Computed values

monoclinic SnHgCu2Se2Te2 (C2), S_{Se} defect, 1 out of 8 | r²SCAN | ΔE_sub: -0.07 eV
Co5NiS8 (F-43m), Cu substituting for Ni, 1 in 4 | BEEF-vdW | ΔE_sub: 0.23 eV
Rh2CuAl8 (C2/m), Ge substituting for Al (13-fold site), 1 in 24 | LDA (remark: doubtful: it includes the strain energy of another functional's geometry) | ΔE_sub: 0.35 eV
trigonal Al3GaAs2Sb2 (P3m1), Cd_{Ga} defect, 1 out of 4 | HSE06 (remark: doubtful: it includes the strain energy of another functional's geometry) | ΔE_sub: 0.81 eV
KNaLaNbO5 (P4/nmm), Ta substituting for Nb, 1 in 4 | optPBE-vdW (remark: doubtful: it includes the strain energy of another functional's geometry) | ΔE_sub: -0.39 eV
monoclinic Sn5SrTe6 (C2/m), Ga_{Sn} defect (site 3 of 3), 1 out of 15 | HSE06 (remark: doubtful: it includes the strain energy of another functional's geometry) | ΔE_sub: 0.51 eV
rhombohedral SrB2S4 (R-3), P_{S} defect (2-fold site), 1 out of 24 | PBEsol | ΔE_sub: 2.42 eV
Ga5Al2As6Sb (R3m), Sn substituting for Al (next to 4 As), 1 in 6 | r²SCAN (remark: doubtful) | ΔE_sub: 1.89 eV
WRh3 (P63/mmc), Fe substituting for Rh, 1 in 18 | r2SCAN+rVV10 | ΔE_sub: 0.56 eV
monoclinic Sn3WS5Se3 (Cm), Bi_{S} defect (site 1 of 3), 1 out of 10 | r2SCAN+SOC (remark: doubtful: it includes the strain energy of another functional's geometry) | ΔE_sub: 1.00 eV
rubidium tin bromide (RbSn2Br5) (Fmmm, no. 69), K replacing Rb, substitution level 1/4 | rSCAN (remark: doubtful: it includes the strain energy of another functional's geometry) | ΔE_sub: 0.13 eV
Rb4PbBr6 (R-3c), Ga substituting for Pb, 1 in 4 | r2SCAN+rVV10 | ΔE_sub: 1.41 eV